Simulation summary

## WGeSi [Cmmm], (001)-plane biaxial strain: +2.4%, cell clamped out of plane
DFT-PBEsol results
density of states N(E) averaged over approximately EF ± 0.2 eV: 0.240 states/eV per atom

## Ni7Pd [Fm-3m]
DFT-PBE results
density of states N(E) averaged over approximately EF ± 0.2 eV: 1.672 states/eV per atom
spin polarisation in the vicinity of the Fermi level: -81.17 %
largest atomic spin magnetic moment: 0.758 μB

## InAlB2N4 [P3m1]
rev-vdW-DF2 results
density of states N(E) averaged over approximately EF ± 0.2 eV: 0.058 states/eV per atom

## Zr3CN [R3c], +3.6% biaxial strain in the (0001) plane, other dimensions held
DFT-PBEsol results
density of states N(E) averaged over approximately EF ± 0.2 eV: 0.823 states/eV per atom

## ordered PbGe0.5Sn0.5 [P3m1]
revPBE results
density of states N(E) averaged over approximately EF ± 0.2 eV: 0.591 states/eV per atom
Fermi velocity averaged over the Fermi surface: 6.229 10⁵ m/s

## Nb2CoCuSn2 [P3m1], +3% uniaxial strain along [1-100]
DFT-PBE results
density of states N(E) averaged over approximately EF ± 0.2 eV: 0.866 states/eV per atom
E_strain: 4.920 meV atom⁻¹
axial stress under uniaxial loading (tensile positive): 2.595 GPa

## Ti4CN3 [Pmmm]
r2SCAN+rVV10 results
density of states N(E) averaged over approximately EF ± 0.2 eV: 0.380 states/eV per atom

## B2 NbRu
rev-vdW-DF2 results
density of states N(E) averaged over approximately EF ± 0.2 eV: 1.590 states/eV per atom
Fermi velocity averaged over the Fermi surface: 3.341 10⁵ m/s

## Cu2TlSe2 [I4/mmm], +3% strain along the [100] axis, no transverse cell relaxation
DFT-PBEsol results
density of states N(E) averaged over approximately EF ± 0.2 eV: 0.479 states/eV per atom
E_strain: 3.896 meV atom⁻¹
axial stress under uniaxial loading (tensile positive): 2.240 GPa

## Sn3Ge2C [Imm2]
DFT-PBEsol results
density of states N(E) averaged over approximately EF ± 0.2 eV: 0.112 states/eV per atom

## 1T-TiSe2 [P-3m1], P = 1 GPa
DFT (LDA) results
density of states N(E) averaged over approximately EF ± 0.2 eV: 0.327 states/eV per atom
Fermi velocity averaged over the Fermi surface: 4.623 10⁵ m/s

## PdAg7 [Pmm2]
PW91 results
density of states N(E) averaged over approximately EF ± 0.2 eV: 0.287 states/eV per atom

## cubic Laves phase ZrMo2
DFT-PBE results
density of states N(E) averaged over approximately EF ± 0.2 eV: 0.568 states/eV per atom

## WMoO2S2 [P-6m2], (0001) in-plane biaxial strain of +2%
r2SCAN+rVV10 results
density of states N(E) averaged over approximately EF ± 0.2 eV: 0.136 states/eV per atom

## Zr3WRu2Si3 [Amm2], (100) in-plane biaxial strain of +1.5%
DFT-PBE results
density of states N(E) averaged over approximately EF ± 0.2 eV: 0.366 states/eV per atom
E_strain: 6.557 meV atom⁻¹
average in-plane stress (σxx + σyy)/2 (tensile > 0): 4.264 GPa

## Mn2PtNi5 [Pmmm], uniaxial strain ∥ [100]: +1%
DFT-PBE results
density of states N(E) averaged over approximately EF ± 0.2 eV: 1.040 states/eV per atom
spin polarisation in the vicinity of the Fermi level: 12.03 %
largest atomic spin magnetic moment: 3.228 μB

## Y2FeCo3B4 [C222], uniaxial strain ∥ [001]: +1.2%
DFT-PBEsol results
density of states N(E) averaged over approximately EF ± 0.2 eV: 0.409 states/eV per atom
E_strain: 1.656 meV atom⁻¹
axial stress under uniaxial loading (tensile positive): 4.056 GPa

## PdNiSi2 [P21/m], -1% biaxial strain in the (001) plane
DFT-PBEsol results
density of states N(E) averaged over approximately EF ± 0.2 eV: 0.339 states/eV per atom
E_strain: 1.932 meV atom⁻¹
average in-plane stress (σxx + σyy)/2 (tensile > 0): -2.358 GPa

## CoPdGe2 [P2_1], (001) in-plane biaxial strain of -2%
vdW-DF-cx results
density of states N(E) averaged over approximately EF ± 0.2 eV: 0.510 states/eV per atom

## Ni3Sn2Sb2 [C2/m], +3% uniaxial strain along [001], other dimensions held
DFT (LDA) results
density of states N(E) averaged over approximately EF ± 0.2 eV: 0.422 states/eV per atom
E_strain: 8.253 meV atom⁻¹
axial stress under uniaxial loading (tensile positive): 4.851 GPa

## Mo2TiS5Se [P3m1]
PBE+D3(BJ) results
density of states N(E) averaged over approximately EF ± 0.2 eV: 0.199 states/eV per atom

## Sr2HfNbO6 [I4/m]
WC results
density of states N(E) averaged over approximately EF ± 0.2 eV: 0.242 states/eV per atom

## Pb2NbSnO6 [P4/mmm]
DFT-PBE results
density of states N(E) averaged over approximately EF ± 0.2 eV: 0.330 states/eV per atom

## CsCl-type BePd
DFT-PBE results
density of states N(E) averaged over approximately EF ± 0.2 eV: 0.415 states/eV per atom
direction-averaged ωp: 7.057 eV
orientation-averaged ρλ product: 7.797 10⁻¹⁶ Ω m²

## HgGeAsBi [R3m]
DFT-PBE results
density of states N(E) averaged over approximately EF ± 0.2 eV: 0.568 states/eV per atom
Fermi velocity averaged over the Fermi surface: 3.442 10⁵ m/s

## Ba2PbSnO6 [P4/mmm]
DFT-PBEsol results
remark: doubtful
density of states N(E) averaged over approximately EF ± 0.2 eV: 0.048 states/eV per atom

## Hf2CN [P4/mmm]
DFT-r2SCAN results
density of states N(E) averaged over approximately EF ± 0.2 eV: 0.204 states/eV per atom
Fermi velocity averaged over the Fermi surface: 9.614 10⁵ m/s

## ordered Ta0.5Nb0.5C [R-3m]
MS2 results
density of states N(E) averaged over approximately EF ± 0.2 eV: 0.318 states/eV per atom
Fermi velocity averaged over the Fermi surface: 7.835 10⁵ m/s

## rock-salt TaC [Fm-3m]
DFT (LDA) results
density of states N(E) averaged over approximately EF ± 0.2 eV: 0.326 states/eV per atom
Fermi velocity averaged over the Fermi surface: 9.329 10⁵ m/s

## VMoSe2 [P-3m1]
DFT-r2SCAN results
remark: doubtful
density of states N(E) averaged over approximately EF ± 0.2 eV: 0.836 states/eV per atom
Fermi velocity averaged over the Fermi surface: 3.958 10⁵ m/s

## Sc2YAlP4 [Pmmm], P = 5 GPa
DFT-PBEsol results
density of states N(E) averaged over approximately EF ± 0.2 eV: 0.123 states/eV per atom

## Sr2FeCoO6 [P4/mmm]
LAK results
density of states N(E) averaged over approximately EF ± 0.2 eV: 0.282 states/eV per atom
spin polarisation in the vicinity of the Fermi level: -39.19 %
largest atomic spin magnetic moment: 3.275 μB